Calculated properties

According to RPBE, the asymmetric 33.6° grain boundary (-2 -13 5)/(-3 -3 2) (Σ33) in bcc Nb (remark: not checked against measurements) has a grain boundary energy (γgb) of 1.16 J/m^2.

At the r2SCAN meta-GGA level, interstitial Zn in B-Ta2O5 (C2/c) shows a nearest-neighbor Zn-O distance (charge state +2) of 1.92 angstrom.